First-principles data

Q: What does r2SCAN give for an interstitial N2 molecule in a-InZnO with In:Zn = 5:1 (net charge 0, intact N2 molecule, not metal-bound at either N) (remark: a learned potential made the glass)?
A: The length of the N-N bond is 1.095 Å, the highest defect-mode frequency in the harmonic, fixed-host approximation is 2382 cm⁻¹ and the average Bader charge of those N atoms is -0.04 e.

Q: What does r2SCAN give for an interstitial N2 molecule in a-GaZnO with Ga:Zn = 1:1 (net charge 0, intact N2 molecule, not metal-bound at either N) (remark: a learned potential made the glass)?
A: The length of the N-N bond is 1.096 Å, the highest defect-mode frequency in the harmonic, fixed-host approximation is 2363 cm⁻¹ and the average Bader charge of those N atoms is -0.04 e.

Task: estimate the r2SCAN result for an interstitial N2 molecule in amorphous In-Ga-Zn oxide (In:Ga:Zn = 5:1:3) (charge 0, as an N2 molecule, with N bonded to In at 2.63 Å, and N bonded to Zn at 2.14 Å) (remark: a learned potential made the glass).
Answer: length of the N-N bond 1.097 Å, highest defect-mode frequency in the harmonic, fixed-host approximation 2330 cm⁻¹ and average Bader charge of those N atoms -0.08 e

Task: estimate the r2SCAN result for an interstitial N2 molecule in amorphous In-Ga-Zn oxide (In:Ga:Zn = 1:3:2) (charge 0, as an N2 molecule, with N bonded to no metal, and N bonded to no metal) (remark: a learned potential made the glass).
Answer: length of the N-N bond 1.094 Å, highest defect-mode frequency in the harmonic, fixed-host approximation 2380 cm⁻¹ and average Bader charge of those N atoms -0.06 e

Task: estimate the r2SCAN result for an interstitial N2 molecule in a-GaZnO with Ga:Zn = 1:5 (net charge 0, intact N2 molecule, not metal-bound at either N) (remark: a learned potential made the glass).
Answer: length of the N-N bond 1.099 Å, highest defect-mode frequency in the harmonic, fixed-host approximation 2323 cm⁻¹ and average Bader charge of those N atoms -0.07 e

Task: estimate the r2SCAN result for a N2 molecule at an interstitial site in amorphous InGaZnO with an In:Ga:Zn ratio of 1:1:4 (charge 0, as an N2 molecule, with N bonded to Zn at 2.44 Å, and N bonded to no metal) (remark: a learned potential made the glass).
Answer: length of the N-N bond 1.097 Å, highest defect-mode frequency in the harmonic, fixed-host approximation 2344 cm⁻¹ and average Bader charge of those N atoms -0.06 e

Task: estimate the r2SCAN result for an interstitial N2 molecule in amorphous In-Ga-Zn oxide (In:Ga:Zn = 10:1:1) (charge 0, as an N2 molecule, with N bonded to Zn at 2.26 Å, and N bonded to no metal) (remark: a learned potential made the glass).
Answer: length of the N-N bond 1.094 Å, highest defect-mode frequency in the harmonic, fixed-host approximation 2385 cm⁻¹ and average Bader charge of those N atoms -0.04 e

Task: estimate the r2SCAN result for the N2 interstitial in amorphous InGaZnO4 with a low mass density of 5.24 g cm⁻³ (net charge 0, intact N2 molecule, not metal-bound at either N) (remark: a learned potential made the glass).
Answer: length of the N-N bond 1.093 Å, highest defect-mode frequency in the harmonic, fixed-host approximation 2422 cm⁻¹ and average Bader charge of those N atoms -0.01 e

Q: What does r2SCAN give for interstitial N2 in a-Ga2O3 (net charge 0, intact N2 molecule, not metal-bound at either N) (remark: a learned potential made the glass)?
A: The length of the N-N bond is 1.092 Å, the highest defect-mode frequency in the harmonic, fixed-host approximation is 2410 cm⁻¹ and the average Bader charge of those N atoms is -0.04 e.

Q: What does r2SCAN give for an interstitial N2 molecule in amorphous In-Ga-Zn oxide (In:Ga:Zn = 4:1:1) (charge 0, as an N2 molecule, with N bonded to In at 2.43 Å, and N bonded to no metal) (remark: a learned potential made the glass)?
A: The length of the N-N bond is 1.094 Å, the highest defect-mode frequency in the harmonic, fixed-host approximation is 2369 cm⁻¹ and the average Bader charge of those N atoms is -0.06 e.

Q: What does r2SCAN give for a N2 molecule at an interstitial site in amorphous InGaZnO with an In:Ga:Zn ratio of 1:4:1 (net charge 0, intact N2 molecule, not metal-bound at either N) (remark: a learned potential made the glass)?
A: The length of the N-N bond is 1.093 Å, the highest defect-mode frequency in the harmonic, fixed-host approximation is 2414 cm⁻¹ and the average Bader charge of those N atoms is -0.03 e.

Q: What does r2SCAN give for an interstitial N2 molecule in amorphous In-Ga oxide (In:Ga = 1:2) (charge 0, as an N2 molecule, with N bonded to In at 2.55 Å, and N bonded to Ga at 2.12 Å) (remark: a learned potential made the glass)?
A: The length of the N-N bond is 1.093 Å, the highest defect-mode frequency in the harmonic, fixed-host approximation is 2385 cm⁻¹ and the average Bader charge of those N atoms is -0.07 e.

Task: estimate the r2SCAN result for an interstitial N2 molecule in a-GaZnO with Ga:Zn = 2:1 (charge 0, as an N2 molecule, with N bonded to no metal, and N bonded to Zn at 2.34 Å) (remark: a learned potential made the glass).
Answer: length of the N-N bond 1.094 Å, highest defect-mode frequency in the harmonic, fixed-host approximation 2382 cm⁻¹ and average Bader charge of those N atoms -0.04 e

Q: What does r2SCAN give for a N2 molecule at an interstitial site in amorphous InGaZnO with an In:Ga:Zn ratio of 2:2:1 (net charge 0, intact N2 molecule, not metal-bound at either N) (remark: a learned potential made the glass)?
A: The length of the N-N bond is 1.096 Å, the highest defect-mode frequency in the harmonic, fixed-host approximation is 2365 cm⁻¹ and the average Bader charge of those N atoms is -0.05 e.

Q: What does r2SCAN give for an interstitial N2 molecule in amorphous In-Zn oxide (In:Zn = 1:3) (charge 0, as an N2 molecule, with N bonded to Zn at 2.06 Å, and N bonded to Zn at 2.46 Å) (remark: a learned potential made the glass)?
A: The length of the N-N bond is 1.098 Å, the highest defect-mode frequency in the harmonic, fixed-host approximation is 2329 cm⁻¹ and the average Bader charge of those N atoms is -0.07 e.